First-principles data

orthorhombic tungsten(IV) telluride [Pnma]
functional: Boltzmann transport at a constant relaxation time (r²SCAN's bands fitted to HSE06's, with spin-orbit coupling)
(S²σ)_max for electron doping (CRTA, τ = 10 fs, T = 600 K): 17.4 μW/(cm K²)
best-axis power factor S²σ at optimal electron doping at 600 K for a relaxation time of 10 fs: 41.4 μW/(cm K²)
p-type power factor maximised over carrier concentration at 600 K for a 10 fs scattering time: 14.0 μW/(cm K²)
peak thermoelectric power factor (PF) for holes along the most favourable axis at 600 K with a constant relaxation time of 10 fs: 28.7 μW/(cm K²)
S (undoped, T = 600 K): -43 uV/K
conductivity effective mass at an electron concentration of 10²⁰ cm⁻³ and 600 K: 0.37 m_e

pyrite-type osmium ditelluride, temperature: 600, bands: hse06, doping: 21
functional: Boltzmann transport at a constant relaxation time (r²SCAN's bands fitted to HSE06's, without spin-orbit coupling)
(S²σ)_max for electron doping (CRTA, τ = 10 fs, T = 600 K): 5.1 μW/(cm K²)
best-axis power factor S²σ at optimal electron doping at 600 K for a relaxation time of 10 fs: 5.1 μW/(cm K²)
n-type power factor anisotropy at 600 K (best-axis peak over worst-axis value at the same doping): 1.0
p-type Seebeck coefficient S (CRTA, p = 10²¹ cm⁻³, T = 600 K): 208 uV/K
hole conductivity effective mass at p = 10²¹ cm⁻³ and 600 K: 2.19 m_e
Fermi surface complexity factor at a hole concentration of 10²¹ cm⁻³ and 600 K: 3.6